compound	symmetry	theory	remark	S$_{F}$, summed over both spins [Å⁻²]	Fermi velocity averaged over the Fermi surface [×10⁵ m/s]	g(E$_{F}$), electronic density of states per atom at the Fermi level [states/(eV atom)]
WPt$_{2}$	Immm	LAK	not checked against measurements	33.9	6.87	0.545